Simulation summary

Q: What does CCSD(T) with measured sublimation enthalpies give for the overall reaction MoF$_5$(g) + (5/6) B$_2$H$_6$(g) → Mo(s) + (5/3) BF$_3$(g) + (5/2) H$_2$(g)?
A: The reaction enthalpy at 298 K is -6.74 eV.

Task: estimate the ωB97M(2) with measured sublimation enthalpies result for the reaction Ru(acac)2(CO)2(g) + 2 O3(g) → Ru(s) + 12 CO(g) + 7 H2(g) (acac: acetylacetonate) (remark: the same calculation in ωB97M-V missed its lab check).
Answer: reaction enthalpy at 298 K -5.38 eV